Calculated properties

[r2SCAN meta-GGA] PdRh2Se4 (Fd-3m), neutral Se-site vacancy (VSe), at the Se-rich extreme: energy of formation = 2.55 eV